barium gallium oxide (Ba₆Ga₂O) (P2₁/c), cesium incorporated on the barium sublattice (CsBa) (site 1 of 3), 1 in 24; HSE06; mean density of states in a window of roughly ±0.4 eV centred on EF: 0.767 states/eV per atom